[r²SCAN] Mg4RuIrGe2 (space group P-6m2): elastic constant C11 = 220 GPa, elastic constant C12 = 110 GPa, elastic constant C13 = 54.7 GPa, elastic constant C33 = 119 GPa, elastic constant C44 = 58.6 GPa
[r2SCAN+U] SrCr2SnO6 (space group R3): B/G = 1.90, longitudinal sound velocity = 7.02 km/s, transverse speed of sound = 3.91 km/s, Debye velocity = 4.35 km/s, Debye temperature θ_D = 574 K, κ_L,min = 1.6 W m-1 K-1
[r2SCAN+U+rVV10] KVCl3 (space group P63/mmc): in-plane (ab) electron effective mass = 4.3 m0, electron effective mass along [001] = 14 m0
[r²SCAN] monoclinic ZrTi3Nb3 (space group P21/m): unscreened plasma frequency = 2.36 eV, Fermi velocity v_F (rms) = 1.74 ×10⁵ m/s, ρ·λ = 17.0 ×10⁻¹⁶ Ω m², min. plasma freq. = 2.23 eV, largest principal value of ω_p = 2.56 eV, ρ × λ (best axis) = 14.5 ×10⁻¹⁶ Ω m²
[r²SCAN] monoclinic CaEu2Al2Ge4 (space group C2/m): unsigned quadrupole coupling constant (QCC) of Eu = 119 MHz, highest NQR transition frequency for Eu = 33.3 MHz, main component V_zz of the EFG tensor at Al = 1.66 ×10²¹ V/m², η_Q(Al) = 0.60, unsigned quadrupole coupling constant (QCC) of Al = 5.88 MHz, highest NQR transition frequency for Al = 1.66 MHz
[r2SCAN+rVV10] trigonal TbPuPBr2 (space group P3m1): ε′(633 nm) = 3.5, imaginary relative permittivity (2nk) at 633 nm = 2.3
[r²SCAN] tetragonal Hf2AuIn (space group P4/mmm): hyperbolic window width = 0.00 eV, avg. Im ε_inter for λ from 800 to 2500 nm = 38
[r²SCAN] Sc4InSiN2 (space group P-6m2): bulk modulus = 120 GPa